Simulation summary

A neutral Ti vacancy (next to 4 Al, 6 Cu and 4 Ti) in Ti2CoCu3Al2 (space group Pm) (32-atom cell) was studied in HISS, where its electronic DOS in a window of about ±0.4 eV centered on the Fermi energy equals 0.358 states/eV per atom.
A neutral Ir vacancy in WMoIr3Co3 (space group P-6m2) (24-atom cell) was studied in PBEsol, where its electronic DOS in a window of about ±0.4 eV centered on the Fermi energy equals 0.830 states/eV per atom, its spin polarisation of the electronic states near the Fermi level equals 0.26 % and its maximum site-projected spin moment equals 0.608 μ_B.
MoWNbTa (space group F-43m) was studied in PBEsol, where its electronic DOS in a window of about ±0.4 eV centered on the Fermi energy equals 0.696 states/eV per atom.
The neutral Sn vacancy (next to 1 As, 2 S and 3 Te) in Sn4AsTe2S (space group P2/m) (periodic cell with 32 atoms) was studied in r2SCAN+rVV10, where its electronic DOS in a window of about ±0.4 eV centered on the Fermi energy equals 0.404 states/eV per atom.